DFT results

[HSE06] orthorhombic WVO4 (Cmmm, #65), ferromagnetic (010) planes stacked antiferromagnetically: calculated bandgap = 0.00 eV
[PBEsol] rhombohedral ordered Ga0.4Al0.6P0.4As0.6 (R3m, #160), +3% axial strain in the [1-100] direction: calculated bandgap = 0.94 eV
[HSE06+D3(BJ)-ATM] monoclinic TiSi2O6 (C2, #5): calculated bandgap = 6.10 eV
[PBEsol0] CuAu-ordered InGaP2 (P-4m2): calculated bandgap = 2.32 eV; vs experimental value: InGaP2 (phase not stated): band gap = 1.83 eV (p-type layer in tandem cell)